Compound, Case, Theory, Remark, Result
gas-phase ligand exchange Rh(C2H4)2(acac) + SiH2Cl2 → Rh(C2H4)2Cl + SiH2ClOC(CH3)(CHC(CH3)(O)), acac: acetylacetonate, ωB97X-D3(BJ), -, Rh-Cl distance (new bond in the first product) 2.27 Å; Rh-Cl Mayer bond order (new bond in the first product) 0.83; Hirshfeld charge on the Rh in the first product 0.38 e; Si-O distance (new bond in the second product) 1.72 Å; Si-O Mayer bond order (new bond in the second product) 1.38; Hirshfeld charge on the Si in the second product 0.35 e
the gas-phase ligand exchange RhCl(PF3)2 + SiH2I2 → RhI(PF3)2 + SiH2ClI, -, ωB97X-D3(BJ), -, Rh-Cl distance (reacting bond in the first reactant) 2.26 Å; Rh-Cl Mayer bond order (reacting bond in the first reactant) 0.86; Hirshfeld charge on the Rh in the first reactant 0.13 e; Si-I distance (reacting bond in the second reactant) 2.41 Å; Si-I Mayer bond order (reacting bond in the second reactant) 1.18; Hirshfeld charge on the Si in the second reactant 0.24 e
gas-phase RhCl₃ + SiH(CH₃)₃ ligand-exchange product complex before dissociation into RhHCl₂ and SiCl(CH₃)₃, spin multiplicity 1, ωB97X-D3(BJ), -, Rh-Cl distance (bond that the reaction breaks) 2.43 Å; Rh-Cl Mayer bond order (bond that the reaction breaks) 0.43; Si-H distance (bond that the reaction breaks) 3.62 Å; Si-H Mayer bond order (bond that the reaction breaks) 0.00; Rh-H distance (bond that the reaction forms) 1.49 Å; Rh-H Mayer bond order (bond that the reaction forms) 0.96
entrance complex for the RhCl₂ + GeH₃Cl abstraction channel of the gas-phase RhCl₃ + GeH₃ reaction, S = 1/2, ωB97X-D3(BJ), -, Rh-Cl distance (bond that the reaction breaks) 2.16 Å; Rh-Cl Mayer bond order (bond that the reaction breaks) 1.10; Ge-Cl distance (bond that the reaction forms) 3.06 Å; Ge-Cl Mayer bond order (bond that the reaction forms) 0.04
gas-phase formation of RhHCl₂ and GeH₃Cl from RhCl₃ and GeH₄ via ligand exchange, -, ωB97X-D3(BJ), a ground state's spin is unsure, Rh-Cl distance (reacting bond in the first reactant) 2.16 Å; Rh-Cl Mayer bond order (reacting bond in the first reactant) 1.09; Hirshfeld charge on the Rh in the first reactant 0.47 e